Formula, Symmetry, Functional, Calculated band gap [eV]
Cu3Nb, Pm-3m, PBEsol+SOC, 0.00